At the DFT-LDA level, NaBr2F (P4/mmm) shows a cell parameter a of 3.481 Å, a c of 7.189 Å, a mass density of 3.847 g/cm3, an average nearest-neighbor distance ⟨dNN⟩ of 2.390 Å, a shortest Br nearest-neighbour distance of 2.335 Å and a distance from Br to its farthest first-shell neighbor of 2.427 Å.
At the GGA-PBE level, DyCr2BAs (Cmcm) shows a formation energy from the elements of -0.3 eV atom⁻¹.
At the DFT-LDA level, La2Tl (P63/mmc) (remark: doubtful: it includes the strain energy of another functional's geometry) shows a formation energy from the elements of -0.3 eV atom⁻¹.
According to GGA-PBE, Ga2AlSb3 (Imm2) (+3% uniaxial strain along [100]) (remark: doubtful) has an energy difference ΔE with respect to the unstrained lattice of 5.722 meV/atom.